DFT results

Within Boltzmann transport at a constant relaxation time (r2SCAN's bands fitted to HSE06's, with spin-orbit coupling), Pb3Te2Br2 (C2/m) is found to have a transport effective mass of holes for p = 10²⁰ cm⁻³ at 600 K of 0.31 m_e, a CRTA Seebeck coefficient α at a p-type carrier density of 10²⁰ cm⁻³ and 600 K of 115 μV/K, an n-type power factor anisotropy at 600 K (best-axis peak over worst-axis value at the same doping) of 2.2, a thermoelectric power factor (PF) anisotropy ratio, best/worst axis, with hole doping optimised for the best axis (T = 600 K) of 62.5, a Fermi surface complexity factor at 600 K for an electron concentration of 10²⁰ cm⁻³ of 1.6 and a p-type Nv*K* at 600 K and a carrier density of 10²⁰ cm⁻³ of 1.8.
Within Boltzmann transport at a constant relaxation time (r2SCAN's bands fitted to HSE06's, with spin-orbit coupling), RbK2Au3As2 (R-3m) is found to have a transport effective mass of holes for p = 10²⁰ cm⁻³ at 600 K of 0.72 m_e, a CRTA Seebeck coefficient α at a p-type carrier density of 10²⁰ cm⁻³ and 600 K of 178 μV/K, an n-type power factor anisotropy at 600 K (best-axis peak over worst-axis value at the same doping) of 2.2, a thermoelectric power factor (PF) anisotropy ratio, best/worst axis, with hole doping optimised for the best axis (T = 600 K) of 1.8, a Fermi surface complexity factor at 600 K for an electron concentration of 10²⁰ cm⁻³ of 2.1 and a p-type Nv*K* at 600 K and a carrier density of 10²⁰ cm⁻³ of 1.3.
lutetium copper telluride (LuCuTe2) (R3m) was studied in Boltzmann transport at a constant relaxation time (r2SCAN's bands fitted to HSE06's, with spin-orbit coupling), where its transport effective mass of holes for p = 10²⁰ cm⁻³ at 600 K equals 0.38 m_e, its CRTA Seebeck coefficient α at a p-type carrier density of 10²⁰ cm⁻³ and 600 K equals 124 μV/K, its n-type power factor anisotropy at 600 K (best-axis peak over worst-axis value at the same doping) equals 2.6, its thermoelectric power factor (PF) anisotropy ratio, best/worst axis, with hole doping optimised for the best axis (T = 600 K) equals 1.3, its Fermi surface complexity factor at 600 K for an electron concentration of 10²⁰ cm⁻³ equals 5.0 and its p-type Nv*K* at 600 K and a carrier density of 10²⁰ cm⁻³ equals 1.5.